formula  symmetry  functional  remark  result
FeIrNi  I4mm, No. 107  PBEsol+SOC  -  mean density of states in a window of roughly ±0.2 eV centred on EF 1.225 states/eV per atom; largest atomic spin magnetic moment 2.259 Bohr magnetons; highest atom-resolved orbital moment mL in absolute value 0.062 Bohr magnetons
ScNbV4  F-43m  HSE12  doubtful: the average over energy may be far from the value at the Fermi level itself, and can even change the other way  mean density of states in a window of roughly ±0.2 eV centred on EF 1.105 states/eV per atom